Computed values

SnH [P42/mmc] by PBE+rVV10L => DOS near E$_F$ (about ±0.2 eV) 0.301 states/eV per atom, mean carrier speed at the Fermi energy 11.40 10⁵ m/s
AlB2-type VB$_2$ by DFT (PBE) => DOS near E$_F$ (about ±0.2 eV) 0.412 states/eV per atom, mean carrier speed at the Fermi energy 4.815 10⁵ m/s
Mn2OTe [P3m1] by RPBE => DOS near E$_F$ (about ±0.2 eV) 0.592 states/eV per atom, mean carrier speed at the Fermi energy 2.839 10⁵ m/s, spin polarisation in the vicinity of the Fermi level -41.91 %, maximum site-projected spin moment 4.282 μ_B
NaCl-type WN by SCAN => DOS near E$_F$ (about ±0.2 eV) 0.660 states/eV per atom